monoclinic gallium sesquioxide, substitutional carbon impurity at the oxygen site adjacent to a substitutional nitrogen impurity at the oxygen site (C(O)–N(O)), charge +1, at a 3-fold site of O, C1 symmetry by PBEsol at r2SCAN's lattice => C–N bond length at the defect 1.302 Å